Calculated properties

Calculations on KAuS (Cmcm) with HSE06@PBE yield a calculated minimum vertical band gap of 3.165 eV.
Calculations on LiCrRu2(110) surface (Fm-3m) (8.2 Å film) with LDA (remark: doubtful) yield a DOS near E_F (about ±0.2 eV) of 1.029 states/eV per atom.
Calculations on L10 NiFe(110) surface (P4/mmm) (7.0 Å film) with LDA yield a surface energy of 3.37 J/m².
Calculations on CuPt-ordered In2PAs with PET-OMat-S (machine-learned potential) yield a formation energy from the elements of -0.23 eV atom⁻¹.
With MS2, we obtain for CsPbBrCl2 (Pmn21) a m_e* of 0.82 m_e.
With optB88-vdW, we obtain for sphalerite-type CdSe(110) surface (11.0 Å film) an ionisation energy of 5.89 eV. As measured, CdSe (wurtzite, P63mc) has an ionisation energy of 6.62 eV ((110) face, photothreshold).
With PBEsol, we obtain for the V_N⁰ defect (site 4 of 8) in InGaAl6N8 (Pm) (32-atom cell, from the pure elements) a ΔE_f of 4.18 eV.
With HSE06@PBE, we obtain for NaCl-type SrSe a calculated VBM–CBM gap of 3.07 eV. Experimentally, it has a band gap of 3.81 eV (NaCl type, single crystal, 2 K, indirect, X conduction band to Gamma valence band).
Calculations on Na2Zn3Te4 (P-43m) with PBE yield a calculated width of the largest electronic gap close to E_F of 0.737 eV and a calculated gap between the highest occupied and lowest unoccupied levels of 0.737 eV.
With PBEsol, we obtain for the V_O⁰ defect (site 2 of 6) in Hf3ZrO8 (Pmm2) (24-atom cell) a greatest distance moved by any host atom of 0.148 Å.
Calculations on Hf4C3N (Pm-3m) with LDA yield a DOS near E_F (about ±0.4 eV) of 0.194 states/eV per atom.
With LDA, we obtain for ZrTiSi2(100) surface (Pmn21) (3.7 Å film) (remark: doubtful: it includes the strain energy of another functional's geometry) a surface energy of 2.23 J/m².